[transition-state theory on RPBE with r2SCAN+rVV10's prefactor] lone Al adatom on an Au-doped Al(111) surface (1/4 of top-layer sites substituted) (remark: not checked against measurements; the added element's arrangement is assumed; the prefactor is assumed, and may be tenfold off; only a scale, as the barrier is under 3 kT): rate per path of exchange with a surface atom (250 °C) = 2.7e+11 s⁻¹, rate per path of exchange with a surface atom (400 °C) = 5.1e+11 s⁻¹